Calculated properties

With transition-state theory on HSE06-D3(BJ)//r2SCAN+rVV10, we obtain for (cyclopentadienyl)trimethoxohafnium adsorbed on a full inhibitor layer of butanethiol (bound by BuSH + OH* → C4H9S* + H2O; 3.3 per nm²) on a-HfO2 with an OH site density of 6.7 sites/nm² (slab cell with a surface area of 1.19 nm²) (remark: not checked against measurements; one patch of a glass that a learned potential made; with estimated vibrations) an Arrhenius activation energy E_a,des for desorption of the intact molecule, T = 250 °C of 0.66 eV, a log10 of the rate coefficient for molecular desorption in s⁻¹ at 150 °C of 10.4, a log10 of the rate coefficient for molecular desorption in s⁻¹ at 250 °C of 12.0 and a log10 of the rate coefficient for molecular desorption in s⁻¹ at 350 °C of 13.0.